We ran HSE06, of the electrons alone, at long wavelengths on NaN3 (Pmmn) and found that its refractive index anisotropy (Δn) is 0.424 and its optical index n is 1.536. Experiment gives NaN3 (R-3m) a size of the birefringence of 0.36 (at 589 nm) and a refractive index of 1.52 (along c).

When BeRuNiSi (F-43m) is calculated with DFT (r2SCAN), the calculated bandgap energy is 0.0 eV.

When ReAlO4 (C2/m) is calculated with DFT (r2SCAN), the calculated bandgap energy is 0.0 eV.

We ran DFT (r2SCAN) on Ti2NH (P3m1) and found that its electron-phonon resistivity at 300 K is 15 μΩ-cm.

We ran DFT (PBEsol) on Co2LaGe2 (I4/mmm) and found that its magnetization M is 0.0 μ_B/atom.

When K4P3 (Cmcm) is calculated with r²SCAN+rVV10, the enthalpy of formation is -0.5 eV per atom.

When Ti3Ba4O10 (Fmm2) is calculated with DFT (r2SCAN), the enthalpy of formation is -3.4 eV per atom.

We ran r²SCAN+D4 on TeCl6 (R-3) and found that its ρ is 2.89 g/cm3.

We ran DFT (PBEsol) on Bi2Pd2Ba3S (P63/mmc) and found that its cell volume per atom is 31 Å³ per atom.

When zinc-blende BeO is calculated with PBEsol, Reuss's bound at 300 K, the Reuss lower bound on the bulk modulus at room temperature from GGA-PBEsol is 207 GPa. Experiment gives BeO (P63mc) a bulk modulus of 228 GPa.

We ran DFT (r2SCAN) on TlAu2Sb (Pmc21) (spin-unpolarized) and found that its enthalpy of formation is -0.1 eV per atom.

When MoO3 (Cc) is calculated with r²SCAN+rVV10, the ρ is 3.77 g/cm3, the E_hull (compound itself excluded from the hull) is 33 meV/atom and the cohesive energy per atom is 5.70 eV per atom. When MoO3 (Pnma) is measured, the density is 4.7 g/cm³ (298 K). When MoO3 (rhombic, Pnma) is measured, the cohesive energy is 5.5367 eV per atom (0 K).

When InSiHSe4 (P2) is calculated with DFT (PBEsol), the cell volume per atom is 24 Å³ per atom.

We ran DFT (PBEsol) on AgPdMg2 (Fm-3m) and found that its resistivity of a square wire of width 8 nm at room temperature is 13.3 μΩ-cm.

When RuBr2F (Immm) is calculated with DFT (r2SCAN), the transparency bandwidth above the lowest plasmon energy is 1.04 eV, the width of the hyperbolic energy window is 0.77 eV, the CIE 1976 a,b chroma is 4, the lightness index L* is 53, the a* (+ red, − green) is -2 and the CIE 1976 colour parameter b* is 3.

We ran hybrid DFT (HSE06) on LuCsS2 (P-3m1) and found that its calculated bandgap energy is 3.2 eV.